Computed values

With r2SCAN, we obtain for O$_{19}$Ta$_6$Th$_2$ (P6$_3$/mcm) a mass that the first step takes up as Si of 16.8 %.
With r2SCAN, we obtain for B$_2$Be$_2$Ta (I4/mmm) a shear modulus of 198 GPa and a Young's modulus of 461 GPa.